First-principles data

Task: estimate the DFT-r2SCAN result for a free-standing 1.06 nm diameter [001] nanowire of TiSi (Pnma) (30 atoms per repeat, as Ti15Si15) (remark: magnetic here, unlike the bulk, perhaps spuriously).
Answer: mean bond-length relaxation (d_relaxed − d_ideal)/d_ideal from the ideal cut 0.1 % and maximum internuclear distance across the wire 10.3 Å

Q: What does DFT-r2SCAN give for a freestanding nanowire (growth direction [100], diameter 2.44 nm) of IrAl intermetallic (#221) (104 atoms per unit cell, composition Al52Ir52)?
A: The mean bond-length relaxation (d_relaxed − d_ideal)/d_ideal from the ideal cut is -0.3 % and the maximum internuclear distance across the wire is 23.8 Å.